At the DFT (r2SCAN) level, LaMgCu4 in #216 shows a real part of the dielectric constant at a wavelength of 633 nm of -9.0 and an absorptive part ε2 of the complex permittivity for 633 nm light of 17.

According to DFT (r2SCAN), MgRh14Ir in #123 has a real part of the dielectric constant at a wavelength of 633 nm of -39 and an absorptive part ε2 of the complex permittivity for 633 nm light of 30.